Simulation summary

| crystal | case | theory | remark | result |
|---|---|---|---|---|
| Al(CH₃)Cl* → Al(CH₃)* + Cl* step on a θ-CuAl₂(101) slab with mixed Al/Cu termination | - | RPBE//rev-vdW-DF2 | this method puts whole depositions too far uphill | reaction energy for separately adsorbed reactants and products -0.06 eV |
| reaction Pt(MeCp)(CH3)3* + H* → Pt(CH3)3* + MeCpH* on Pt(111) | MeCpH: 1-methylcyclopentadiene | RPBE//rev-vdW-DF2 | this method puts whole depositions too far uphill | reaction energy for separately adsorbed reactants and products -1.64 eV |
| reaction Al(C2H5)2(acac)* → Al(C2H5)(acac)* + C2H5* on Al-terminated Ni2Al3(10-11) | acac: acetylacetonate | RPBE//rev-vdW-DF2 | this method puts whole depositions too far uphill | reaction energy for separately adsorbed reactants and products -0.61 eV |
| a-Ga₂O₃ | reaction Ga-O + H2 → Ga-H + H-O of one molecule with one Ga-O bond, representative scissile bond of 1.92 Å, attacked Ga center 5-fold coordinated by O, departing O 3-fold by Ga, angled 113° and 115° from that bond | r2SCAN+rVV10 | this method missed its lab check on reaction energies; a learned potential made the glass; other bonds change too; the search is unsure in glasses with a metal; reducing the cations instead may be far more favourable | reaction energy ΔE referenced to the isolated molecule and the bare glass, negative if favorable 1.00 eV |
| uncovered Al(111) surface | reaction AlMe2* → AlMe* + Me* (further dissociation; following AlMe3 → AlMe2* + Me*; the grafted Al is bonded to two Al of the surface), in-plane supercell area 1.10 nm² | r2SCAN+rVV10 | not checked against measurements | reaction energy ΔE 0.17 eV |
| reaction Mo(CH2CHCH2)Cp(CO)2* + O* → Mo(CH2CHCH2)Cp(CO)* + CO2* on Mo(111) | - | r2SCAN+rVV10//rev-vdW-DF2 | this method puts whole depositions too far uphill; an adsorbate's ring lies on the surface, and has nearly left its metal | reaction energy for separately adsorbed reactants and products 0.05 eV |
| amorphous LaAlO3 | reaction La-O + HBr → La-Br + H-O of one molecule with one La-O bond, mean over 3 typical bonds | r2SCAN on r2SCAN+rVV10 geometries | the same calculation in r2SCAN+rVV10 missed its lab check on reaction energies; a learned potential made the glass; the search is unsure in glasses with a metal; at some sites the attacked bond doesn't fully break; at some sites it includes a lasting rearrangement of the glass | reaction energy ΔE referenced to the isolated molecule and the bare glass, negative if favorable 0.91 eV |
| conversion of adsorbed N₂H₄ to adsorbed NH₂NH plus adsorbed hydrogen on Ru(0001) covered beforehand by 1.3 DMPD per nm² | 1.59 nm² cell, dmpd: 2,4-dimethylpentadienyl | r2SCAN+rVV10//rev-vdW-DF2 | not checked against measurements | reaction energy for separately adsorbed reactants and products -0.80 eV |
| CH₃NCH₂* → CH₃NCH* + H* on D0₂₃-ZrAl₃(110), Al-terminated | - | rev-vdW-DF2 | not checked against measurements | reaction energy for separately adsorbed reactants and products -0.15 eV |
| the reaction Si3H8* + Br* → SiH3SiH2SiH2* + HBr* on Si-terminated hexagonal MoSi2(10-11) | - | r2SCAN+rVV10//rev-vdW-DF2 | not checked against measurements; the surface itself rearranges; a bond is so stretched that an adsorbate may be little more than its pieces | reaction energy for separately adsorbed reactants and products 0.36 eV |
| Ge(001)-(2×1), bare except at the reaction site | reaction Br* + H* → HBr(g) (recombinative desorption) at neighbouring atoms of two dimers in one row (Ge-Br and Sn-H), in-plane supercell area 2.56 nm² | HSE06-D3(BJ)//r2SCAN+rVV10 | not checked against measurements | E_rxn to fully separated products 1.56 eV |
| HCOOH(ads) → HCOO(ads) + H(ads) on Ir(111) with 1.9 nm⁻² of preadsorbed hexafluoroacetylacetonate | 1.61 nm² cell, hfac: hexafluoroacetylacetonate | optB88-vdW//rev-vdW-DF2 | not checked against measurements | reaction energy for separately adsorbed reactants and products -0.58 eV |